{"compound": "ClF₆Na", "space_group": "R3̄", "method": "hybrid DFT (HSE06)", "mass per unit volume [g/cm^3]": 2.682, "nearest-neighbor distance averaged over all atoms [angstrom]": 1.875, "length of lattice vector c [angstrom]": 6.488, "average Na-site bond length (12 nearest neighbors) [angstrom]": 2.779}
{"compound": "BHf₄N₄Sn", "space_group": "I4/m", "method": "DFT (r2SCAN)", "mass per unit volume [g/cm^3]": 12.00, "nearest-neighbor distance averaged over all atoms [angstrom]": 2.240, "unit cell dimension a [angstrom]": 7.456, "length of lattice vector c [angstrom]": 4.477, "average Sn-site bond length (6 nearest neighbors) [angstrom]": 2.403}
{"compound": "Co₃Mn₂Ni₂Pt", "space_group": "Pmm2", "method": "DFT (r2SCAN)", "mass per unit volume [g/cm^3]": 10.23, "nearest-neighbor distance averaged over all atoms [angstrom]": 2.521, "unit cell dimension a [angstrom]": 3.451, "b-axis length [angstrom]": 5.290, "length of lattice vector c [angstrom]": 5.325, "average Mn-site bond length (12 nearest neighbors) [angstrom]": 2.585}
{"compound": "AgCd₂GaO₄", "space_group": "C2", "method": "DFT (r2SCAN)", "mass per unit volume [g/cm^3]": 6.435, "nearest-neighbor distance averaged over all atoms [angstrom]": 2.006}
{"compound": "BaLaO₈P₂", "space_group": "P3̄m1", "method": "DFT (PBEsol)", "mass per unit volume [g/cm^3]": 3.819, "nearest-neighbor distance averaged over all atoms [angstrom]": 1.720, "unit cell dimension a [angstrom]": 5.452, "length of lattice vector c [angstrom]": 7.875, "average La-site bond length (6 nearest neighbors) [angstrom]": 2.368}
{"compound": "Ir₂NSb₃", "space_group": "P2₁", "method": "DFT (r2SCAN)", "mass per unit volume [g/cm^3]": 10.12, "nearest-neighbor distance averaged over all atoms [angstrom]": 2.315, "unit cell dimension a [angstrom]": 5.930, "b-axis length [angstrom]": 5.577, "length of lattice vector c [angstrom]": 7.965, "angle β between the conventional lattice vectors a and c [°]": 107.9}
{"compound": "SbBr₃ (antimony(III) bromide)", "space_group": "P3̄1m", "method": "r2SCAN+rVV10", "mass per unit volume [g/cm^3]": 4.488, "nearest-neighbor distance averaged over all atoms [angstrom]": 2.819, "unit cell dimension a [angstrom]": 6.954, "length of lattice vector c [angstrom]": 6.388, "average Br-site bond length (2 nearest neighbors) [angstrom]": 2.819, "expt.": "SbBr3 (alpha, P212121): density = 4.36 g/cm³ (calculated from X-ray cell)"}
{"compound": "BC₂Ru₃Sc₆Zn₃", "space_group": "C2/m", "method": "DFT (r2SCAN)", "mass per unit volume [g/cm^3]": 5.476, "nearest-neighbor distance averaged over all atoms [angstrom]": 2.272, "unit cell dimension a [angstrom]": 10.09, "b-axis length [angstrom]": 6.461, "length of lattice vector c [angstrom]": 7.556, "angle β between the conventional lattice vectors a and c [°]": 98.37}
{"compound": "YOF (yttrium oxide fluoride)", "space_group": "P6₃/mmc", "method": "hybrid DFT (HSE06)", "mass per unit volume [g/cm^3]": 5.012, "nearest-neighbor distance averaged over all atoms [angstrom]": 2.262, "unit cell dimension a [angstrom]": 3.873, "length of lattice vector c [angstrom]": 12.64, "average O-site bond length (4 nearest neighbors) [angstrom]": 2.374, "expt.": "YOF (phase not stated): density = 5.18 g/cm³"}
{"compound": "Mo12As3P", "space_group": "Fm-3", "method": "DFT (r2SCAN)", "mass per unit volume [g/cm^3]": 9.800, "nearest-neighbor distance averaged over all atoms [angstrom]": 2.526, "unit cell dimension a [angstrom]": 9.843, "average Mo-site bond length (14 nearest neighbors) [angstrom]": 2.860}
{"compound": "Y2Co8SiGe", "space_group": "Immm", "method": "DFT (r2SCAN)", "mass per unit volume [g/cm^3]": 7.369, "nearest-neighbor distance averaged over all atoms [angstrom]": 2.488, "unit cell dimension a [angstrom]": 4.888, "b-axis length [angstrom]": 7.911, "length of lattice vector c [angstrom]": 8.740, "first-shell ⟨d⟩ at the Co site [angstrom]": 2.576}
{"compound": "MnScSi₂Ti", "space_group": "C2/m", "method": "DFT (r2SCAN)", "mass per unit volume [g/cm^3]": 4.439, "nearest-neighbor distance averaged over all atoms [angstrom]": 2.429, "unit cell dimension a [angstrom]": 9.590, "b-axis length [angstrom]": 3.912, "length of lattice vector c [angstrom]": 9.298, "angle β between the conventional lattice vectors a and c [°]": 119.0}
{"compound": "CaNbO₆V", "space_group": "P1̄", "system": "33% unlike-species pairs, P1̄ ordering", "method": "DFT (r2SCAN)", "mass per unit volume [g/cm^3]": 3.925, "nearest-neighbor distance averaged over all atoms [angstrom]": 1.838, "unit cell dimension a [angstrom]": 5.213, "b-axis length [angstrom]": 7.101, "length of lattice vector c [angstrom]": 7.385}
{"compound": "C₂SiTa", "space_group": "R3m", "method": "r2SCAN+rVV10", "mass per unit volume [g/cm^3]": 7.622, "nearest-neighbor distance averaged over all atoms [angstrom]": 1.778, "unit cell dimension a [angstrom]": 3.165, "length of lattice vector c [angstrom]": 17.55, "average Ta-site bond length (3 nearest neighbors) [angstrom]": 2.064}
{"compound": "Au₂CdLaZn₂", "space_group": "P3̄m1", "method": "DFT (r2SCAN)", "mass per unit volume [g/cm^3]": 10.36, "nearest-neighbor distance averaged over all atoms [angstrom]": 2.771, "unit cell dimension a [angstrom]": 4.504, "length of lattice vector c [angstrom]": 7.078, "average Cd-site bond length (12 nearest neighbors) [angstrom]": 2.981}
{"compound": "ZrScC4", "space_group": "P6/mmm", "method": "DFT (r2SCAN)", "mass per unit volume [g/cm^3]": 5.807, "nearest-neighbor distance averaged over all atoms [angstrom]": 1.923, "unit cell dimension a [angstrom]": 2.820, "length of lattice vector c [angstrom]": 7.646, "average C-site bond length (3 nearest neighbors) [angstrom]": 1.628}
{"compound": "CGdGeRu₂", "space_group": "Cmcm", "method": "DFT (PBEsol)", "mass per unit volume [g/cm^3]": 9.572, "nearest-neighbor distance averaged over all atoms [angstrom]": 2.145, "unit cell dimension a [angstrom]": 3.871, "b-axis length [angstrom]": 11.02, "length of lattice vector c [angstrom]": 7.221, "average Gd-site bond length (4 nearest neighbors) [angstrom]": 2.698}
{"compound": "C₇H₅I₂NO₂", "space_group": "P1̄", "method": "r2SCAN+D3(BJ)", "mass per unit volume [g/cm^3]": 2.852, "nearest-neighbor distance averaged over all atoms [angstrom]": 1.262, "unit cell dimension a [angstrom]": 4.418, "b-axis length [angstrom]": 9.106, "length of lattice vector c [angstrom]": 11.95, "first-shell ⟨d⟩ at the I site [angstrom]": 2.096}
{"compound": "Co₄Ge₄NiRu", "space_group": "P4/mmm", "method": "DFT (PBEsol)", "mass per unit volume [g/cm^3]": 9.621, "nearest-neighbor distance averaged over all atoms [angstrom]": 2.456, "unit cell dimension a [angstrom]": 2.947, "length of lattice vector c [angstrom]": 13.63, "average Ge-site bond length (14 nearest neighbors) [angstrom]": 2.671}
{"compound": "Pb2Hg2SSe3", "space_group": "R3m", "method": "hybrid DFT (HSE06)", "mass per unit volume [g/cm^3]": 6.809, "nearest-neighbor distance averaged over all atoms [angstrom]": 2.728, "unit cell dimension a [angstrom]": 4.315, "length of lattice vector c [angstrom]": 49.22, "average Hg-site bond length (4 nearest neighbors) [angstrom]": 2.649}
{"compound": "Cu₂MgS₃SeSn", "space_group": "Cc", "method": "DFT (r2SCAN)", "mass per unit volume [g/cm^3]": 4.554, "nearest-neighbor distance averaged over all atoms [angstrom]": 2.336, "unit cell dimension a [angstrom]": 9.801, "b-axis length [angstrom]": 8.425, "length of lattice vector c [angstrom]": 7.873, "angle β between the conventional lattice vectors a and c [°]": 92.67}
{"compound": "MnCr3Ga4", "space_group": "P4/mmm", "method": "DFT (PBEsol)", "mass per unit volume [g/cm^3]": 7.740, "nearest-neighbor distance averaged over all atoms [angstrom]": 2.568, "unit cell dimension a [angstrom]": 3.000, "length of lattice vector c [angstrom]": 11.68, "average Cr-site bond length (8 nearest neighbors) [angstrom]": 2.587}
{"compound": "TlPbI₃ (thallium lead triiodide)", "space_group": "Pnma", "method": "DFT (r2SCAN)", "mass per unit volume [g/cm^3]": 6.290, "nearest-neighbor distance averaged over all atoms [angstrom]": 3.278, "unit cell dimension a [angstrom]": 10.19, "b-axis length [angstrom]": 4.682, "length of lattice vector c [angstrom]": 17.54, "first-shell ⟨d⟩ at the I site [angstrom]": 3.792, "expt.": "TlPbI3 (Cmcm): density = 6.44 g/cm³ (X-ray density from unit cell)"}
{"compound": "IrPd₃Si₄Zr₂", "space_group": "P4̄m2", "method": "DFT (r2SCAN)", "mass per unit volume [g/cm^3]": 8.424, "nearest-neighbor distance averaged over all atoms [angstrom]": 2.489, "unit cell dimension a [angstrom]": 3.857, "length of lattice vector c [angstrom]": 10.69, "first-shell ⟨d⟩ at the Pd site [angstrom]": 2.428}